Calculations on As3 Ga2 In2 N1 (P3m1, #156) with PBEsol yield a ΔEf of 0.0 eV per atom.
With MS0, we obtain for Al1 As6 Ga3 In2 (C2, #5) (C2 order with 36% unlike pairs) (remark: doubtful: it includes the strain energy of another functional's geometry) a ΔEf of -0.4 eV per atom.